Within DFT (LDA), the (001) surface of Hf4S (P2/c) (5.7 Å film) is found to have a density of states within about 0.2 eV of the Fermi energy of 1.242 states/eV per atom.

Within DFT-PBEsol, Rh3Pt (I4/mmm) is found to have a density of states within about 0.2 eV of the Fermi energy of 1.449 states/eV per atom and a mean carrier speed at the Fermi energy of 4.290 10⁵ m/s.

A (010) film of Sc3Ta2NbC6 (about 14 Å thick ({11-20} on the underlying hexagonal axes), with Zr for the outermost Sc) was studied in DFT (LDA), where its density of states within about 0.2 eV of the Fermi energy equals 0.302 states/eV per atom.

Within hybrid DFT (HSE06), a (100) film of TiMo2Al2 (about 10 Å thick (on the ordered crystal's own axes), with Ge for the outermost Al) is found to have a density of states within about 0.2 eV of the Fermi energy of 0.466 states/eV per atom.

Within DFT-PBEsol, a thin film exposing the (001) face of YFe₄Sn₆ (slab thickness of about 9 Å, surface indexed in the ordered cell) is found to have a density of states within about 0.2 eV of the Fermi energy of 0.761 states/eV per atom, a near-EF spin polarization of -29.30 % and a largest atomic spin magnetic moment of 1.858 μ_B.

The (110) face of LaZnAl (C2/m, #12) (film thickness 7.9 Å) was studied in v2-sregTM, where its density of states within about 0.2 eV of the Fermi energy equals 0.821 states/eV per atom.

Within vdW-DF-C09, the (100) surface of LaIrAuGa2 (P4/nmm) (8.6 Å film) is found to have a density of states within about 0.2 eV of the Fermi energy of 0.564 states/eV per atom.

The (001) surface of ZrAg4 (Immm) (21.8 Å film) was studied in r²SCAN+SOC, where its density of states within about 0.2 eV of the Fermi energy equals 0.438 states/eV per atom.

Within DFT (r2SCAN), Fe₈Zn (I4/mmm, #139) is found to have a density of states within about 0.2 eV of the Fermi energy of 0.626 states/eV per atom, a near-EF spin polarization of -50.57 % and a largest atomic spin magnetic moment of 2.804 μ_B.

The (100) face of NbIr (Pmma, #51) (film thickness 13.7 Å) was studied in rev-vdW-DF2, where its density of states within about 0.2 eV of the Fermi energy equals 0.643 states/eV per atom.

Within DFT-PBEsol, the (100) face of ZrIr₂In (I4/mmm, #139) (film thickness 8.6 Å) is found to have a density of states within about 0.2 eV of the Fermi energy of 0.490 states/eV per atom.

The (0001) face of MgAg₄Al₂ (R-3m, #166) (film thickness 20.8 Å) was studied in DFT (r2SCAN), where its density of states within about 0.2 eV of the Fermi energy equals 0.260 states/eV per atom.

CaY2Cu6 (P6/mmm) was studied in r²SCAN+SOC, where its density of states within about 0.2 eV of the Fermi energy equals 0.520 states/eV per atom.

TaPt₂S₂Se₄ (Cm, #8) was studied in rVV10, where its density of states within about 0.2 eV of the Fermi energy equals 0.437 states/eV per atom.

The (110) face of Ir₃Se₂Te₄ (C2/m, #12) (film thickness 15.4 Å) was studied in DFT (LDA), where its density of states within about 0.2 eV of the Fermi energy equals 0.357 states/eV per atom.

Within HISS, Mg₃Pd₂In (P4/mmm, #123) is found to have a density of states within about 0.2 eV of the Fermi energy of 0.288 states/eV per atom.

The (110) face of Hf₂TaAu (P4/mmm, #123) (film thickness 11.8 Å) was studied in WC, where its density of states within about 0.2 eV of the Fermi energy equals 0.945 states/eV per atom.

Within DFT (r2SCAN), the (110) face of TiTa₄Mo₅ (P4/mmm, #123) (film thickness 6.8 Å) (remark: doubtful) is found to have a density of states within about 0.2 eV of the Fermi energy of 0.929 states/eV per atom.

Within hybrid DFT (HSE06), the (101) surface of Ti5Rh4Pt (P4/mmm) (11.4 Å film) is found to have a density of states within about 0.2 eV of the Fermi energy of 0.438 states/eV per atom.

Within BLYP, the (100) face of BaAg₅Zn₂ (Immm, #71) (film thickness 10.4 Å) is found to have a density of states within about 0.2 eV of the Fermi energy of 0.393 states/eV per atom.

Within HISS, TiNb3C2N2 (I4/mmm) is found to have a density of states within about 0.2 eV of the Fermi energy of 0.319 states/eV per atom.

The (100) face of MgTiIrPt (I-4m2, #119) (film thickness 6.2 Å) was studied in rMS-RPBEl, where its density of states within about 0.2 eV of the Fermi energy equals 0.696 states/eV per atom.

Within SOGGA, the (11-20) face of La₃GeS₂ (P-3m1, #164) (film thickness 10.6 Å) is found to have a density of states within about 0.2 eV of the Fermi energy of 0.491 states/eV per atom.

NbMoN (P4/nmm, #129) was studied in DFT (LDA), where its density of states within about 0.2 eV of the Fermi energy equals 0.310 states/eV per atom.

Within r²SCAN+D3(BJ), the (11-20) face of Pt₂AuCu (R-3m, #166) (film thickness 12.4 Å) (remark: doubtful) is found to have a density of states within about 0.2 eV of the Fermi energy of 0.682 states/eV per atom.

The (110) face of TaNb₂Al (P4/mmm, #123) (film thickness 7.2 Å) was studied in DFT-PBEsol, where its density of states within about 0.2 eV of the Fermi energy equals 1.183 states/eV per atom.

Within r²SCAN+SOC, the (11-20) face of Ti₄AuC₂Sb (P-6m2, #187) (film thickness 7.8 Å) is found to have a density of states within about 0.2 eV of the Fermi energy of 0.570 states/eV per atom.

Au₃Cu (Pmmn, #59) was studied in hybrid DFT (HSE06), where its density of states within about 0.2 eV of the Fermi energy equals 0.238 states/eV per atom.

Within DFT-PBEsol, the (100) face of TiRhPtAu (I-4m2, #119) (film thickness 5.9 Å) is found to have a density of states within about 0.2 eV of the Fermi energy of 0.930 states/eV per atom.

The (100) surface of YPdAuAg (I-4m2) (8.3 Å film) was studied in DFT (r2SCAN), where its density of states within about 0.2 eV of the Fermi energy equals 0.578 states/eV per atom.

The (100) face of TiCu₄ (I4/m, #87) (film thickness 8.7 Å) was studied in OFR2, where its density of states within about 0.2 eV of the Fermi energy equals 0.635 states/eV per atom.

Within SOGGA, the (001) surface of GdBi (Fm-3m) (15.7 Å film) (remark: doubtful: the average over energy may be far from the value at the Fermi level itself, and can even change the other way) is found to have a density of states within about 0.2 eV of the Fermi energy of 0.184 states/eV per atom and a near-EF spin polarization of 0.22 %.